Computed values

[r²SCAN] CdAlON (Pca2_1, #29): calculated electronic band gap = 1.67 eV
[HSE] Hg5Ga2Se8 (I-4m2, #119): calculated electronic band gap = 0.89 eV